Compound & Space group & System & Method & Formation enthalpy [eV/atom] \\
\hline
TiLi$_{2}$N$_{2}$ & P$\bar{3}$m1 & - & r²SCAN & -1.23 \\
La2MgRuO6 & P21/c & - & r²SCAN & -2.88 \\
Ba$_{3}$OTe$_{2}$ & P4/nmm & - & r²SCAN+rVV10 & -2.21 \\
Ga$_{16}$HgMg$_{7}$Te$_{16}$Se$_{16}$ & C2 & - & HSEsol & -0.71 \\
Pt$_{2}$Ni$_{12}$Si$_{7}$ & P$\bar{6}$ & - & GGA-PBEsol & -0.60 \\
CaAl(HPO$_{4}$)(PO$_{4}$)·2H$_{2}$O & P2$_{1}$ & - & r²SCAN+rVV10 & -2.21 \\
AgHg2InTe4 & I-4 & - & r²SCAN+rVV10 & -0.24 \\
Sc$_{3}$C$_{2}$ & R$\bar{3}$m & - & r²SCAN+D4 & -0.60 \\
WZnMg$_{2}$O$_{6}$ & R3 & - & HSE & -2.30 \\
NiCoSi$_{4}$ & P4/mmm & - & GGA-PBEsol & -0.56 \\
Mo$_{24}$Ta$_{24}$C$_{24}$F & P2/m & NM calculation & r²SCAN & -0.40 \\
NbTa$_{7}$Rh$_{8}$Sr$_{16}$O$_{48}$ & I4/m & - & r²SCANh & -2.77 \\